Calculated properties

Calculations on PtCoSi2 (space group No. 26) ([100] axis strained uniaxially by -2.4%) with DFT-r2SCAN yield a density of electronic states g(E) within roughly 0.2 eV on either side of the Fermi level of 0.247 states/eV per atom.
Calculations on ZrGe3O8 (space group No. 21) with DFT-PBE yield an electron band mass of 0.39 m_e.
Calculations on Ga3AlN4 (space group Cm) with DFT (LDA) yield a cell volume per atom of 10.9 Å3/atom.
Calculations on Co2Ni3Si10 (space group No. 166) (under biaxial strain of -0.8% in the (0001) plane) with DFT-PBEsol yield a density of electronic states g(E) within roughly 0.4 eV on either side of the Fermi level of 0.211 states/eV per atom, a total energy per atom referenced to zero strain of 1.799 meV/atom and a mean in-plane stress σ_∥ (positive = tensile) of -2.928 GPa.